We ran PBEsol on Ir2NiSi2 (space group C2/m, #12) and found that its Debye characteristic temperature from elastic data is 286.8 K.
We ran PET-MAD-S 1.6 (machine-learned potential) on Mg6Pd2AlGa (space group Pmm2) and found that its Debye characteristic temperature from elastic data is 335.5 K.